DFT results

| compound | space group | case | method | remark | result |
|---|---|---|---|---|---|
| Cu2Al3 | P-3m1 | Pd substituting for Cu, 1 in 12 | PET-OMat-S (machine-learned potential) | - | substitutional energy -1.67 eV |
| Ti2WNi | Fm-3m, no. 225 | neutral titanium antisite on the nickel site (TiNi), 32-atom supercell | DFT-r2SCAN | - | average outward breathing displacement of the defect's nearest neighbours 0.064 Å; maximum host-atom displacement 0.064 Å |
| CsLiCdSe2 | I-4m2 | - | N12 | - | elastic Debye temperature θD 181.3 K |
| HfRe2S3Se2Te | Cm, no. 8 | - | PET-OMAD-S (machine-learned potential) | doubtful: it includes the strain energy of another functional's geometry | ΔHf -0.62 eV/atom |
| NdNi2Ge2 | I4/mmm, no. 139 | - | DFT-PBEsol | - | density of electronic states g(E) within roughly 0.2 eV on either side of the Fermi level 2.204 states/eV per atom; spin polarisation near the Fermi level 60.22 %; highest spin moment of any atom 3.216 μB |
| Ca3AuIn3SiGe | P-6 | - | PET-MAD-S 1.6 (machine-learned potential) | - | vt (polycrystal) 2.531 km s⁻¹; elastic Debye temperature θD 292.0 K |
| LaCo2Ga5 | Immm, no. 71 | (100) surface plane, 4.0 Å thick film | BEEF-vdW | - | density of electronic states g(E) within roughly 0.2 eV on either side of the Fermi level 0.719 states/eV per atom |
| 4M-yttrium fluoroselenide | - | phosphorus substitutional on selenium (PSe) (site 1 of 4), x_P = 12.5% | DFT (LDA) | doubtful: the moment doesn't fit the electron count, so bands are partly filled on this k-mesh | total spin magnetic moment of the cell 0.600 μB; highest spin moment of any atom 0.418 μB |
| ScTiCo2 | P4/mmm, no. 123 | - | PBEsol+SOC | - | density of electronic states g(E) within roughly 0.2 eV on either side of the Fermi level 0.632 states/eV per atom; highest spin moment of any atom 0.747 μB; max. abs. orbital moment on a single atom 0.034 μB |
| YNi4Al | Cmmm, no. 65 | neutral aluminum antisite on the yttrium site (AlY), 36-atom supercell | DFT-r2SCAN | - | density of electronic states g(E) within roughly 0.4 eV on either side of the Fermi level 0.658 states/eV per atom |
| GeCu2O4 | C2/c, no. 15 | fluorine substitutional on oxygen (FO), 1/16 substitution | PBEsol0 | - | theoretical maximum gap around the Fermi energy 2.269 eV; theoretical gap between the highest occupied and lowest unoccupied levels 0.000 eV |
| Nb4IrPd3Si4 | Pm | Ge substituting for Si (site 4 of 4), 1 in 8 | rMS-RPBEl | doubtful: it includes the strain energy of another functional's geometry | substitutional energy 0.64 eV |
| LaIr4B4 | P42/n, no. 86 | - | HISS | - | density of electronic states g(E) within roughly 0.4 eV on either side of the Fermi level 0.209 states/eV per atom |
| antiperovskite Ca3SnO | Pm-3m | Y substituting for Ca, 1 in 21 | DFT-r2SCAN | - | theoretical gap between the highest occupied and lowest unoccupied levels 0.000 eV |
| Hf6In2N | Fm-3m, no. 225 | - | PET-OMat-S (machine-learned potential) | - | ΔHf -0.50 eV/atom |
| Ba4Mo2SO7 | C2/m, no. 12 | - | DFT-PBEsol | - | density of electronic states g(E) within roughly 0.4 eV on either side of the Fermi level 0.405 states/eV per atom; Voigt–Reuss–Hill shear modulus 47.20 GPa; Young's modulus (Voigt–Reuss–Hill average) 124.4 GPa; maximum zone-centre phonon frequency ω_max of the modelled cell 618.3 cm^-1; enthalpy of mixing ΔH_mix from the I4/mmm end members Ba2MoO4 and Ba2MoS4 123.2 meV atom⁻¹; Poisson's ratio νH in the Hill approximation 0.317 |
| Mo4Cr2S4AsSe7 | Cm, no. 8 | pair in the middle configuration | DFT (LDA) | doubtful | total spin magnetic moment of the cell 0.372 μB; highest spin moment of any atom 0.199 μB |
| TaNb3W2C3 | P3m1, no. 156 | neutral tungsten antisite on the niobium site (WNb) (site 3 of 3), 36-atom supercell, elemental reference states | r²SCAN+SOC | - | formation enthalpy 0.93 eV |
| Hf8Sn | I4/mmm, no. 139 | (110) surface plane, 13.4 Å thick film | r²SCAN+SOC | doubtful: it includes the strain energy of another functional's geometry | specific surface energy 2.12 J/m² |
| LaZnC | C2/m, no. 12 | magnesium substitutional on zinc (MgZn), 1/8 substitution | r²SCAN+SOC | - | density of electronic states g(E) within roughly 0.4 eV on either side of the Fermi level 0.648 states/eV per atom |
| SrLaO4 | Cm, no. 8 | (010) surface plane, 10.1 Å thick film | BLYP | - | theoretical electronic band gap 0.00 eV |
| magnesium orthogermanate | Pbam, no. 55 | (010) surface plane, 9.0 Å thick film | DFT (LDA) | - | E_vac − E_VBM 6.74 eV |
| CoNi2 | C2/c | (110) surface, 10.6 Å film | DFT-r2SCAN | - | specific surface energy 2.72 J/m² |
| CoPdSi | P4/nmm | (100) surface, 10.5 Å film | DFT-r2SCAN | - | total magnetic moment per atom 0.11 μB/atom |